r2SCAN+rVV10 run on chromium(110) on zirconia(101) (tetragonal zirconia type) (remark: this method failed a lab check: a work of adhesion's change between two substrates) finished: contact angle θ = 108 degrees
r2SCAN+rVV10 run on platinum(111) on alumina(01−12) (corundum type) (remark: this method failed a lab check: a work of adhesion's change between two substrates) finished: contact angle θ = 104 degrees